Computed values

Task: estimate the RPBE on r2SCAN geometries result for the γ-line for a rigid shift of 1/3[1-100] on the (0001) plane of Ti (P6_3/mmc) (under 2% compressive biaxial strain in the plane) (remark: not checked against measurements).
Answer: unstable SFE with out-of-plane relaxation only 379 mJ/m² and GSFE at full slip (normal relaxation only) 285 mJ/m²

Task: estimate the HSE06 hybrid DFT result for an interstitial Ag atom (Ag_{i}) in cubic In2O3 (in the lowest form on its migration path) (remark: not checked against measurements).
Answer: P_min (q = +1, EF at VBM), lowest principal value of the elastic dipole tensor Pij (P > 0 for expansion) 13.5 eV, elastic dipole tensor, middle principal component, q = +1, EF at VBM, positive if the defect expands the lattice 17.1 eV and largest elastic dipole eigenvalue at charge +1, Fermi energy at the valence-band maximum (positive if the lattice expands) 17.1 eV

Q: What does rev-vdW-DF2//r2SCAN+rVV10 give for the reaction HfCp(NMe2)3 → C11H22HfN3* + H* (by C-H scission; HfCp(NMe2)3 = (cyclopentadienyl)tris(dimethylamido)hafnium) at a full inhibitor layer of C6H6 (bound by C6H6 → C6H5* + ½ H2; 2.7 per nm²) on clean (110) surface of tungsten (1.48 nm² cell) (remark: not checked against measurements)?
A: The transition-state level, with the zero of energy at the separated reactants is 0.74 eV, the activation barrier from the adsorbed state is 1.53 eV and the shift of the transition-state energy by the inhibitor, inhibited less uninhibited surface, each at its best site is 3.41 eV.

Task: estimate the r2SCAN meta-GGA result for oxygen interstitial in low-density a-InGaZnO4 with a density of 5.24 g cm⁻³ (charge 0, as a peroxide ion, with O bonded to Zn at 1.96 Å, Zn at 2.10 Å, In at 2.23 Å, and O bonded to Zn at 2.01 Å, In at 2.32 Å) (remark: a learned potential made the glass).
Answer: internuclear separation of the bonded O–O pair 1.522 Å, highest harmonic vibrational frequency of the defect atoms (host fixed) 820 cm⁻¹ and mean Bader atomic charge QB of the specified O atoms -0.73 e

Q: What does TASK give for near-interfacial V_O defect with one N atom added, a-Al2O3 on a-In3GaZn2O8 (6.7 Å into the amorphous In3GaZn2O8 from interface 2) (remark: one site in one model; includes a wider rearrangement of the stack; the same calculation in HSE06 missed its lab check)?
A: The Et − Ev (+1/-1), a-In3GaZn2O8 is 1.01 eV.

Q: What does RPBE at r2SCAN's lattice give for the C-Sr pair (C_{O}–Sr_{Hf}) in monoclinic HfO2 (charge +2, at a 3-fold site of O, C1 symmetry, local vibrational mode: the 2nd highest of 3, mainly a stretch of O-C) (remark: its lab check passed, but had no case like this)?
A: The harmonic frequency ω is 1055 cm⁻¹.

Q: What does r2SCAN+rVV10 give for MoCl5 adsorbed on a full inhibitor layer of acetylacetone (enol) (bound by Hacac → C5H7O2* + ½ H2; 3.3 per nm²) on clean (110) surface of molybdenum (1.54 nm² cell) (remark: the adsorbed precursor is ionized, so this holds only at about one per cell)?
A: The shortest distance from the molecule's Mo to an inhibitor's H is 2.91 Å, the height of the precursor's Mo relative to the undisturbed layer's topmost non-H atom is 2.5 Å and the total Bader charge of the adsorbed molecule is -0.86 e.

Task: estimate the r2SCAN meta-GGA result for a Si vacancy near the heterointerface of Si0.75Ge0.25 coherently grown on Si(001) (4.8 Å into the Si0.75Ge0.25 from interface 1, at a site bonded to 4 Si, Fermi level at the VBM of Si0.75Ge0.25, against Si) (remark: one site in one model; the defect moves or rebonds away from this site; not checked against measurements).
Answer: ΔEf, charge state +2 4.03 eV and ΔEf, charge state +1 3.78 eV

Task: estimate the r2SCAN meta-GGA result for a Ga atom (bonded to 4 O; 2.49 Å from the defect) at interstitial H (charge -1; as a hydroxyl; nearest metals Zn at 2.5 Å, Ga at 2.5 Å, In at 2.7 Å, Ga at 2.8 Å and Ga at 2.8 Å) in amorphous In-Ga-Zn oxide (In:Ga:Zn = 2:2:1) (remark: such values missed their lab check; a learned potential made the glass; metals trap two of the electrons, and in HSE06 such forms are almost never as stable as charge +1).
Answer: ⁷¹Ga quadrupolar coupling constant C_Q -12.5 MHz and asymmetry parameter η of the electric field gradient tensor 0.42

Q: What does r2SCAN+rVV10 give for an MFM capacitor at V = 0 (film: Pca21 HfO2 (001), both electrodes: W (110)) (6 cation planes thick, bcc W strained to fit the film, abrupt single-domain model, polarization counted from cubic fluorite, planes counted from the interface that the polarization points away from) (remark: not checked against measurements)?
A: The mean cation Bader charge q_Bader in cation plane 1 is 2.44 e, the mean cation Bader charge q_Bader in cation plane 2 is 2.65 e, the mean cation Bader charge q_Bader in cation plane 3 is 2.66 e, the mean cation Bader charge q_Bader in cation plane 4 is 2.66 e, the mean cation Bader charge q_Bader in cation plane 5 is 2.65 e and the mean cation Bader charge q_Bader in cation plane 6 is 2.28 e.

Q: What does DFT (PBEsol) give for the polar Pca2₁ phase of HfO2 with 12.5 cat.% Tb and compensating vacancies on 3.12% of O sites (stress-free, one quasi-random Hf28Tb4O62 cell) (remark: not checked against measurements)?
A: The one third of the trace of the optical dielectric tensor is 5.00.

Q: What does r2SCAN meta-GGA give for the Si-B pair (Si on Cu's site and interstitial B) in Cu (Fm-3m) (108-site supercell, 1.97 Å apart, sharing no host neighbours, B beside 5 Cu)?
A: The shortest B-Cu interatomic distance is 1.97 Å.

Q: What does DFT (PBEsol) give for the band of the antisymmetric Si-H stretch of SiH3 bonded to Si (one mode per cell) at the reacting site before the step SiH3* → SiH* + H2(g) (at two bonded surface atoms (Si-SiH3 and Si-H)) on otherwise hydrogen-covered silicon (110) face (1.3 nm² cell)?
A: The harmonic frequency ω is 2136 cm⁻¹.

Task: estimate the harmonic transition-state theory on optB88-vdW//rev-vdW-DF2 result for the surface reaction PH2* → PH* + H* on the Si-terminated MnP-type RhSi(011) surface (axes b < a < c) (remark: the same calculation in rev-vdW-DF2 missed its lab check on barriers).
Answer: log10(k1/s⁻¹), forward step, T = 200 °C 8.5, log10(k1/s⁻¹), forward step, T = 300 °C 9.3, log10(k1/s⁻¹), forward step, T = 400 °C 9.9 and log10 of the backward rate constant in site⁻¹ s⁻¹ at 300 °C and unit coverages 7.3

Task: estimate the r2SCAN meta-GGA result for Zr at the coincidence interface of Cu(111) with bcc Ta(110) (substituting for Cu 3.2 Å from the interface plane, one solute atom per 0.78 nm², matched at 14:10 surface cells, rotated by 10.2°, Ta strained by 3.1% and -2.7%) (remark: not checked against measurements; an idealized interface, with no sites tried inside the Ta).
Answer: segregation energy from substitutional solution in bulk copper (negative when the solute is bound) -0.42 eV

Task: estimate the ωB97M-V//PBE0-D3(BJ) result for the gas-phase reaction FeI → Fe + I (remark: unsure, as CCSD(T) disagrees; a ground state's spin is unsure).
Answer: ΔH_diss(298 K) of the bond 210.7 kJ mol⁻¹, Gibbs free energy of reaction at 298 K and 1 bar 183 kJ mol⁻¹, Gibbs free energy of reaction at 500 K and 1 bar 164 kJ mol⁻¹ and Gibbs free energy of reaction at 700 K and 1 bar 144 kJ mol⁻¹